DFT (r2SCAN) gives Ti2TaGeC2 (P63/mmc) a volume per atom of 12.6 Å3/atom.
derived from HSE06 and from an estimate of the branch point (r2SCAN+rVV10) predicts that Hg4InGa7O16 (R-3m) has a shifted branch point energy E_BP above the conduction band edge of 0.93 eV.